Simulation summary

* amorphous In-Ga mixed oxide with a molar In-to-Ga ratio of 1:5, H on metal at an O vacancy holding one H (charge +1): LAK on r2SCAN geometries (remark: such values missed their lab check, which had only other elements; a learned potential made the glass; some sites aren't minima in HSE06; some sites include a lasting rearrangement of the glass) ⟨abs(C_Q)⟩ of ²H over 6 sites bonded to 1 In and 1 Ga 0.074 MHz